DFT-r2SCAN predicts that a neutral tin vacancy (V_Sn) (site 1 of 6) in GeSi9Sn6 [No. 8] (48-atom supercell, elemental reference states) (remark: doubtful: a label or description may not fit the structure that was computed) has an E_f of 2.53 eV. PET-OMAD-S (machine-learned potential) gives a neutral tin vacancy (V_Sn) (site 1 of 4) in GeSi7Sn8 [No. 81] (32-atom supercell, elemental reference states) an E_f of 2.99 eV. HSE06+D3(BJ) gives a neutral hafnium vacancy (V_Hf) (next to 6 Te) in HfSe2Te2Zr [No. 156] (48-atom supercell, elemental reference states) (remark: doubtful: it includes the strain energy of another functional's geometry) an E_f of 5.51 eV. DFT-r2SCAN predicts that a neutral oxygen vacancy (V_O) in CaLa2OSn [No. 123] (30-atom supercell, elemental reference states) has an E_f of 6.80 eV. MACE-MPA-0 (machine-learned potential) predicts that a neutral lithium vacancy (V_Li) in a sheet of I6Li2Te (63-atom supercell, elemental reference states) has an E_f of 2.61 eV. MACE-MPA-0 (machine-learned potential) gives a neutral gallium vacancy (V_Ga) in GaIr4TiZn2 [No. 123] (32-atom supercell, elemental reference states) an E_f of 2.91 eV. PET-MAD-S 1.6 (machine-learned potential) predicts that a neutral Ca vacancy (13-fold site) in Ca6ZnAl [C2/m] (32-atom cell, from the pure elements) has an E_f of 1.66 eV. DFT-HSE06 gives a neutral phosphorus vacancy (V_P) (site 6 of 6) in AsIn8P6Sb [No. 6] (32-atom supercell, elemental reference states) (remark: doubtful: it includes the strain energy of another functional's geometry) an E_f of 2.61 eV. DFT-PBEsol predicts that a neutral Cu vacancy (next to 3 Al, 6 Cu and 3 Pt) in PtCu3Al [R3m] (35-atom cell, from the pure elements) has an E_f of 1.07 eV. DFT-PBEsol predicts that a neutral sulfur vacancy (V_S) (next to 2 Mo and 1 Ta) in a sheet of Mo2S6Ta (27-atom supercell, elemental reference states) has an E_f of 2.97 eV. PET-OMat-S (machine-learned potential) predicts that a neutral indium-on-arsenic antisite (In_As) in AsGa2InN2 [No. 156] (24-atom supercell, elemental reference states) has an E_f of 1.41 eV. DFT-HSE06 gives a neutral platinum vacancy (V_Pt) (site 3 of 3) in AuLa2Pt4Sn3 [No. 115] (30-atom supercell, elemental reference states) (remark: doubtful: it includes the strain energy of another functional's geometry) an E_f of 1.61 eV. PET-MAD-S 1.6 (machine-learned potential) gives a neutral gold vacancy (V_Au) (site 1 of 3) in Au4Ba2GaZn3 [No. 115] (30-atom supercell, elemental reference states) an E_f of 1.15 eV. r2SCAN+rVV10 gives a neutral interstitial carbon atom (C_i) in CrIr5Mo2 [No. 38] (32-atom supercell, elemental reference states) (remark: doubtful: it includes the strain energy of another functional's geometry) an E_f of 1.56 eV. DFT-PBEsol gives a neutral Zn vacancy in Mg3ZnO4 [P-43m] (32-atom cell, from the pure elements) an E_f of 6.38 eV. DFT-PBEsol gives a neutral indium-on-tin antisite (In_Sn) in InNi8Sn2 [No. 71] (33-atom supercell, elemental reference states) an E_f of 0.54 eV.